Calculated properties

| Compound | Space group | Method | Result |
|---|---|---|---|
| ABW-type LiZnPO4·H2O | - | r2SCAN meta-GGA | rms displacement at 298 K (O, a) 0.133 Å; rms displacement at 298 K (O, b) 0.133 Å; rms displacement at 298 K (O, c) 0.147 Å |
| GeIn2Te | I-42d, No. 122 | r²SCAN+rVV10 | rms displacement at 298 K (In, c) 0.131 Å; rms displacement at 298 K (In, perpendicular to c) 0.132 Å; rms displacement at 298 K (Ge, c) 0.120 Å; rms displacement at 298 K (Ge, perpendicular to c) 0.124 Å; rms displacement at 298 K (Te, c) 0.118 Å; rms displacement at 298 K (Te, perpendicular to c) 0.116 Å |
| CrGeNbO6 | P42nm | r²SCAN+U | rms displacement at 298 K (O, c) 0.062 Å; rms displacement at 298 K (O, perpendicular to c) 0.070 Å |
| B2CaO6V | P-1, No. 2 | r²SCAN+U | rms displacement at 298 K (B, a) 0.068 Å; rms displacement at 298 K (B, b) 0.070 Å; rms displacement at 298 K (B, c) 0.081 Å; rms displacement at 298 K (O, a) 0.076 Å; rms displacement at 298 K (O, b) 0.077 Å; rms displacement at 298 K (O, c) 0.095 Å |
| lithium nitrate | R-3c, No. 167 | r2SCAN meta-GGA | rms displacement at 298 K (Li, c) 0.146 Å; rms displacement at 298 K (Li, perpendicular to c) 0.127 Å; rms displacement at 298 K (N, c) 0.096 Å; rms displacement at 298 K (N, perpendicular to c) 0.090 Å; rms displacement at 298 K (O, c) 0.126 Å; rms displacement at 298 K (O, perpendicular to c) 0.101 Å |
| cobalt gallate | Imma, No. 74 | r²SCAN+U | rms displacement at 298 K (O, a) 0.069 Å; rms displacement at 298 K (O, b) 0.067 Å; rms displacement at 298 K (O, c) 0.067 Å |
| BiTeI | P3m1 | r²SCAN+rVV10 | rms displacement at 298 K (Bi, c) 0.154 Å; rms displacement at 298 K (Bi, perpendicular to c) 0.121 Å; rms displacement at 298 K (Te, c) 0.138 Å; rms displacement at 298 K (Te, perpendicular to c) 0.127 Å; rms displacement at 298 K (I, c) 0.140 Å; rms displacement at 298 K (I, perpendicular to c) 0.144 Å |
| potassium manganese vanadium oxide K2MnV2O7 | P-42_1m, No. 113 | r²SCAN+U | rms displacement at 298 K (O, c) 0.141 Å; rms displacement at 298 K (O, perpendicular to c) 0.149 Å |
| Li2SO4·H2O | P2_1, No. 4 | r2SCAN meta-GGA | rms displacement at 298 K (S, a) 0.104 Å; rms displacement at 298 K (S, b) 0.099 Å; rms displacement at 298 K (S, c) 0.094 Å; rms displacement at 298 K (O, a) 0.135 Å; rms displacement at 298 K (O, b) 0.137 Å; rms displacement at 298 K (O, c) 0.133 Å |
| lanthanum magnesium nickel oxide La2MgNiO6 | R-3, No. 148 | r²SCAN+U | rms displacement at 298 K (La, c) 0.070 Å; rms displacement at 298 K (La, perpendicular to c) 0.071 Å; rms displacement at 298 K (Mg, c) 0.065 Å; rms displacement at 298 K (Mg, perpendicular to c) 0.066 Å; rms displacement at 298 K (Ni, c) 0.051 Å; rms displacement at 298 K (Ni, perpendicular to c) 0.051 Å |
| chromium hafnium tantalum oxide CrHfTaO6 | P4_2nm, No. 102 | r²SCAN+U | rms displacement at 298 K (Cr, c) 0.051 Å; rms displacement at 298 K (Cr, perpendicular to c) 0.056 Å; rms displacement at 298 K (Hf, c) 0.054 Å; rms displacement at 298 K (Hf, perpendicular to c) 0.065 Å; rms displacement at 298 K (Ta, c) 0.052 Å; rms displacement at 298 K (Ta, perpendicular to c) 0.059 Å |
| Zr-Ga compound ZrGa | I4_1/amd, No. 141 | r2SCAN meta-GGA | rms displacement at 298 K (Zr, c) 0.067 Å; rms displacement at 298 K (Zr, perpendicular to c) 0.070 Å; rms displacement at 298 K (Ga, c) 0.073 Å; rms displacement at 298 K (Ga, perpendicular to c) 0.072 Å |
| strontium scandium tantalum oxide Sr2ScTaO6 | P2_1/c, No. 14 | r2SCAN meta-GGA | rms displacement at 298 K (Sr, a) 0.083 Å; rms displacement at 298 K (Sr, b) 0.090 Å; rms displacement at 298 K (Sr, c) 0.084 Å; rms displacement at 298 K (Sc, a) 0.061 Å; rms displacement at 298 K (Sc, b) 0.060 Å; rms displacement at 298 K (Sc, c) 0.061 Å |
| guyanaite (chromium(III) oxyhydroxide) | Pmn2_1, No. 31 | r²SCAN+U | rms displacement at 298 K (Cr, a) 0.053 Å; rms displacement at 298 K (Cr, b) 0.054 Å; rms displacement at 298 K (Cr, c) 0.052 Å; rms displacement at 298 K (O, a) 0.065 Å; rms displacement at 298 K (O, b) 0.064 Å; rms displacement at 298 K (O, c) 0.063 Å |
| bismuth aluminum selenide BiAlSe | P2_1/m, No. 11 | r²SCAN+rVV10 | rms displacement at 298 K (Bi, a) 0.216 Å; rms displacement at 298 K (Bi, b) 0.154 Å; rms displacement at 298 K (Bi, c) 0.137 Å; rms displacement at 298 K (Al, a) 0.155 Å; rms displacement at 298 K (Al, b) 0.117 Å; rms displacement at 298 K (Al, c) 0.135 Å |
| strontium calcium zinc arsenide SrCaZnAs2 | Cmc2_1, No. 36 | r²SCAN+rVV10 | rms displacement at 298 K (Zn, a) 0.091 Å; rms displacement at 298 K (Zn, b) 0.105 Å; rms displacement at 298 K (Zn, c) 0.117 Å; rms displacement at 298 K (As, a) 0.081 Å; rms displacement at 298 K (As, b) 0.089 Å; rms displacement at 298 K (As, c) 0.105 Å |
| strontium dysprosium sulfide SrDy2S4 | Pnma, No. 62 | r2SCAN meta-GGA | rms displacement at 298 K (Sr, a) 0.111 Å; rms displacement at 298 K (Sr, b) 0.090 Å; rms displacement at 298 K (Sr, c) 0.100 Å; rms displacement at 298 K (Dy, a) 0.092 Å; rms displacement at 298 K (Dy, b) 0.079 Å; rms displacement at 298 K (Dy, c) 0.085 Å |
| Mg7FeSi4O16 | P-1 | r²SCAN+U | rms displacement at 298 K (Mg, a) 0.071 Å; rms displacement at 298 K (Mg, b) 0.072 Å; rms displacement at 298 K (Mg, c) 0.074 Å; rms displacement at 298 K (Fe, a) 0.065 Å; rms displacement at 298 K (Fe, b) 0.068 Å; rms displacement at 298 K (Fe, c) 0.081 Å |
| yttrium aluminum silicide Y2Al3Si2 | C2/m, No. 12 | r2SCAN meta-GGA | rms displacement at 298 K (Si, a) 0.073 Å; rms displacement at 298 K (Si, b) 0.074 Å; rms displacement at 298 K (Si, c) 0.077 Å |
| PbC4NH5S2 | P-1 | r²SCAN+rVV10 | rms displacement at 298 K (N, a) 0.184 Å; rms displacement at 298 K (N, b) 0.174 Å; rms displacement at 298 K (N, c) 0.166 Å; rms displacement at 298 K (H, a) 0.223 Å; rms displacement at 298 K (H, b) 0.212 Å; rms displacement at 298 K (H, c) 0.207 Å |
| ThCr2Si2-type Co2ScSi2 | - | r2SCAN meta-GGA | rms displacement at 298 K (Sc, c) 0.082 Å; rms displacement at 298 K (Sc, perpendicular to c) 0.073 Å; rms displacement at 298 K (Co, c) 0.066 Å; rms displacement at 298 K (Co, perpendicular to c) 0.056 Å; rms displacement at 298 K (Si, c) 0.062 Å; rms displacement at 298 K (Si, perpendicular to c) 0.064 Å |
| NiMnF6 | R-3 | r²SCAN+U | rms displacement at 298 K (Ni, c) 0.076 Å; rms displacement at 298 K (Ni, perpendicular to c) 0.080 Å; rms displacement at 298 K (Mn, c) 0.069 Å; rms displacement at 298 K (Mn, perpendicular to c) 0.074 Å; rms displacement at 298 K (F, c) 0.104 Å; rms displacement at 298 K (F, perpendicular to c) 0.102 Å |
| As4Ga2SiZn | I-42m, No. 121 | r2SCAN meta-GGA | rms displacement at 298 K (As, c) 0.084 Å; rms displacement at 298 K (As, perpendicular to c) 0.083 Å |
| BaS4Sb2 | P2_1/c, No. 14 | r²SCAN+rVV10 | rms displacement at 298 K (Ba, a) 0.114 Å; rms displacement at 298 K (Ba, b) 0.122 Å; rms displacement at 298 K (Ba, c) 0.123 Å; rms displacement at 298 K (Sb, a) 0.119 Å; rms displacement at 298 K (Sb, b) 0.116 Å; rms displacement at 298 K (Sb, c) 0.122 Å |